First-principles data

* BCl3 adsorbed on bare Ni(100), coverage 1.04 per nm², intact: rev-vdW-DF2 (remark: the same calculation in r2SCAN+rVV10 missed its lab check; at best metastable, as a reacted form is lower in r2SCAN+rVV10) adsorption energy (negative if bound) -1.54 eV
* N<sub>2</sub>O adsorbed on Mo(110) already carrying 1.7 C<sub>6</sub>H<sub>6</sub> adsorbates per square nanometre, 1.75 nm² cell: r2SCAN+rVV10//rev-vdW-DF2 (remark: the same calculation in rev-vdW-DF2 missed its lab check on clean surfaces; an adsorbed state may be short-lived; it may split as it lands) adsorption energy (negative if bound) -3.26 eV
* SiMe3Cl adsorbed on α-cristobalite SiO2(101) with 4.9 Cl per nm², coverage 0.61 per nm², intact: rev-vdW-DF2//r2SCAN+rVV10 (remark: not checked against measurements) adsorption energy (negative if bound) -0.29 eV
* SiCl4 adsorbed on Si-terminated C54-TiSi2(111) precovered with 5.9 I per nm², 1.36 nm² cell: r2SCAN+rVV10//rev-vdW-DF2 (remark: the same calculation in rev-vdW-DF2 missed its lab check on clean surfaces; the layer has a lower arrangement that the search missed) adsorption energy (negative if bound) -0.36 eV, change in adsorption energy from the clean surface (positive if weaker) 0.03 eV